| Compound | Theory | Vertical position of Ti above the clean surface's outermost atoms [angstrom] | off-site displacement of Ti [angstrom] | Nearest-neighbor Ti–Mo distance [angstrom] | Bader charge on Ti [e] | Maximum displacement of the host atoms [angstrom] |
|---|---|---|---|---|---|---|
| Ti in place of one Mo atom 0.7 Å below the Mo(111) surface | rev-vdW-DF2 | -0.71 | 0.02 | 2.66 | 0.84 | 0.08 |